Simulation summary

At the r2SCAN level, Na3In3TeS8 (R-3m) shows an effective mass of electrons of 0.47 m_e.
According to r2SCAN, Y$_2$PdZn$_4$Ga$_3$ (#115) has an incompressibility of 93 GPa.
According to r2SCAN, MnNiPdPt (#47) has an incompressibility of 183 GPa.
According to r2SCAN+U shifted to the HSE06 gap, La2MnCrO6 (P-1) has a n(0) of 2.19, a high-frequency relative permittivity of 4.81, a refractive index at 589 nm of 2.26, a Δn(λ → ∞) of 0.080, a Δn at 589 nm of 0.095 and an E$_{onset}$ (direct absorption, α = 1/μm) of 3.00 eV.
At the r2SCAN level, Sr$_2$CuIn$_7$ (#115) shows a formation energy of -0.35 eV per atom.
At the r2SCAN level, Ru$_2$Sn$_3$ (#54) shows a CIELAB lightness L* of 75, an a* of 0.00, a b* (CIELAB color) of 2 and a CIELAB chroma C* of 2.
According to r2SCAN, La$_6$Ag$_5$Ga (#71) has an intraband plasma frequency of 2.96 eV, a root-mean-square Fermi velocity of 3.28 ×10⁵ m/s, a ρ$_0$ × λ of 20.2 ×10⁻¹⁶ Ω m², a minimum unscreened plasma frequency of 2.78 eV, a highest plasma frequency ω$_p$ in any direction of 3.13 eV and a ρ$_{0λ}$ along the best axis of 18.6 ×10⁻¹⁶ Ω m².
At the r2SCAN+rVV10 level, K3Nb2S11 (C2/c) shows a hole effective mass along [001] of 14 m_e and a m$_h$* (∥ b) of 29 m_e.
According to r2SCAN+rVV10, BSeF (#160) has a number of electrons in occupied 2p states per B atom of 1.5, a boron 2p band centre (filled states only, valence band top at zero) of -4.68 eV, a number of electrons in occupied 4p states per Se atom of 4.0, a selenium 4p band centre (filled states only, valence band top at zero) of -2.90 eV, a number of electrons in occupied 2p states per F atom of 5.4 and a fluorine 2p band centre (filled states only, valence band top at zero) of -5.93 eV.
At the r2SCAN level, LaZn$_5$ (#65) shows an absorption cross section per unit volume of a small sphere in water from 400 to 700 nm of 13 μm²/μm³ and an absorption cross section per unit volume of a small sphere in water from 700 to 1350 nm of 3.2 μm²/μm³.
At the r2SCAN level, SrNiP (P213) shows a bare conduction-electron plasma energy E$_p$ of 1.43 eV, a lowest plasmon frequency of 14.23 eV, a plasmonic FOM (−Re ε/Im ε) at 633 nm of 0.07, a total solar absorptance of an opaque surface of 54 %, a visible light transmittance of a 10 nm film of 37 % and an interband ε$_2$ averaged over 800–2500 nm of 24.
At the r2SCAN shifted to the HSE06 gap level, Ca$_3$Th$_2$ZrP$_6$ (#12) shows a 589 nm index of refraction with vibration direction nearly normal to (001) of 3.26, a n (E ∥ b, λ = 589 nm) of 4.00 and a refractive index n at 6° from [100] (λ = 589 nm) of 4.11.